DFT results

Task: estimate the ωB97M-V without VV10//ωB97X-D3(BJ) result for gaseous BCl2(NiPr2) (name: dichloro(diisopropylamino)borane) (remark: not checked against measurements).
Answer: mean static electronic polarizability 18.3 Å³

Task: estimate the ωB97M-V without VV10//ωB97X-D3(BJ) result for gaseous WCl5(OtBu) (name: (tert-butoxo)pentachlorotungsten) (remark: not checked against measurements).
Answer: mean static electronic polarizability 27.1 Å³

Task: estimate the ωB97M-V without VV10//ωB97X-D3(BJ) result for gaseous Co(C2Me2)(CO)2(NO) (name: (2-butyne)dicarbonyl(nitrosyl)cobalt) (remark: not checked against measurements; spin-contaminated).
Answer: mean static electronic polarizability 18.6 Å³

Q: What does ωB97M-V without VV10//ωB97X-D3(BJ) give for gaseous Mo(vtms)(CO)4 (name: tetracarbonyl(vinyltrimethylsilane)molybdenum) (remark: not checked against measurements; a structure keeps a stray imaginary mode)?
A: The mean static electronic polarizability is 28.7 Å³.

Q: What does ωB97M-V without VV10//ωB97X-D3(BJ) give for gaseous Ru(NH2)(hfac)(CO)2 (name: amidodicarbonyl(hexafluoroacetylacetonato)ruthenium) (remark: not checked against measurements)?
A: The mean static electronic polarizability is 22.5 Å³.

Task: estimate the ωB97M-V without VV10//ωB97X-D3(BJ) result for gaseous LaH(OiPr)2 (name: hydridodiisopropoxolanthanum) (remark: not checked against measurements).
Answer: mean static electronic polarizability 20.4 Å³